Computed values

wurtzite BN, +3% axial strain along [0001] at fixed cross-section by PBE0+D4 => calculated energy band gap 7.3 eV [experiment: unstrained BN (h-BN, P63/mmc): band gap = 6.1 eV]
Nb₃VS₈ (niobium vanadium sulfide) [Pmm2] by PBE+D3(BJ) => calculated energy band gap 0.0 eV